Calculated properties

Task: estimate the r2SCAN+SOC result for GeIrPt (F-43m).
Answer: density of states within about 0.4 eV of the Fermi level 0.347 states/eV per atom